Computed values

[r2SCAN meta-GGA] Pb5STe4 (R-3m, no. 166) (remark: doubtful): effective mass of electrons = 0.15 m_0
[HSE06 hybrid DFT] Sc2O2Se (P-3m1, no. 164): effective mass of electrons = 0.70 m_0